Computed values

Q: What does r2SCAN+rVV10 give for FrBi₅S₈ [#12]?
A: The principal component of the electric field gradient at the francium site is 18.7 ×10²¹ V/m² and the EFG asymmetry (Fr) is 0.65.

Q: What does r2SCAN+rVV10 give for SnSe₂ [#166]?
A: The principal component of the electric field gradient at the tin site is 0.092 ×10²¹ V/m², the EFG asymmetry (Sn) is 0.00, the principal component of the electric field gradient at the selenium site is -8.68 ×10²¹ V/m² and the EFG asymmetry (Se) is 0.00.

Task: estimate the r²SCAN result for Y2ScCBi [P4/mmm].
Answer: principal component of the electric field gradient at the carbon site -0.27 ×10²¹ V/m², EFG asymmetry (C) 0.00, principal component of the electric field gradient at the bismuth site -18.7 ×10²¹ V/m², EFG asymmetry (Bi) 0.00, absolute value of eQV_zz/h at the bismuth nucleus 191 MHz and highest NQR transition frequency for Bi 31.8 MHz

Task: estimate the r²SCAN result for Y₂Ni₃CuSn₄ [#115].
Answer: principal component of the electric field gradient at the yttrium site 2.35 ×10²¹ V/m², EFG asymmetry (Y) 0.32, principal component of the electric field gradient at the copper site -0.22 ×10²¹ V/m², EFG asymmetry (Cu) 0.00, absolute value of eQV_zz/h at the copper nucleus 1.17 MHz and highest NQR transition frequency for Cu 0.586 MHz

Task: estimate the r²SCAN result for ordered SrGa₁.₅Al₂.₅ [#72].
Answer: principal component of the electric field gradient at the strontium site 1.77 ×10²¹ V/m², EFG asymmetry (Sr) 0.06, absolute value of eQV_zz/h at the strontium nucleus 13.0 MHz and highest NQR transition frequency for Sr 2.17 MHz

Q: What does r2SCAN+rVV10 give for Tl2CuRhBr6 [Fm-3m]?
A: The principal component of the electric field gradient at the thallium site is 0.00 ×10²¹ V/m², the principal component of the electric field gradient at the copper site is 0.00 ×10²¹ V/m², the principal component of the electric field gradient at the rhodium site is 0.00 ×10²¹ V/m², the principal component of the electric field gradient at the bromine site is 43.5 ×10²¹ V/m², the EFG asymmetry (Br) is 0.00 and the absolute value of eQV_zz/h at the bromine nucleus is 324 MHz.

Q: What does r²SCAN give for Sr₂Pt₄AuSi₃ [#115]?
A: The principal component of the electric field gradient at the strontium site is 2.35 ×10²¹ V/m², the EFG asymmetry (Sr) is 0.25, the absolute value of eQV_zz/h at the strontium nucleus is 17.4 MHz and the highest NQR transition frequency for Sr is 2.88 MHz.

Q: What does r2SCAN+rVV10 give for BaGa₂Bi₂ [#139]?
A: The principal component of the electric field gradient at the barium site is -6.47 ×10²¹ V/m², the EFG asymmetry (Ba) is 0.00, the absolute value of eQV_zz/h at the barium nucleus is 36.9 MHz, the highest NQR transition frequency for Ba is 18.5 MHz, the principal component of the electric field gradient at the gallium site is -7.31 ×10²¹ V/m² and the EFG asymmetry (Ga) is 0.00.